First-principles data

DFT-PBEsol gives one W adatom at the A step of Hf(0001), the step with a square microfacet (remark: the same calculation in r2SCAN+rVV10 missed its lab check on metal adatoms; one such structure, met by chance) an adsorption energy from the free atom, once it has entered or rearranged the surface of -7.644 eV.